rutile SnO2 (P4_2/mnm), N on the O site, charge +3, spin 1, about C1 symmetry, nucleus: Sn with 4 O at 1.92 to 2.07 Å and 1 N at 2.22 Å, 2.22 Å from the atom with the most spin by PBEsol on HSE06 geometries (remark: this charge is never the stable one; the isotropic part lacks core polarization) -> ¹¹⁹Sn isotropic hyperfine parameter -278 MHz, axial hyperfine parameter b(¹¹⁹Sn) in A∥ = a + 2b -21.9 MHz